Simulation summary

Within HSE06 hybrid DFT, Ir substituting for Pt (12-fold site) in Pt5InGe (P4/mmm) (1 in 20) is found to have a substitutional energy of 1.42 eV.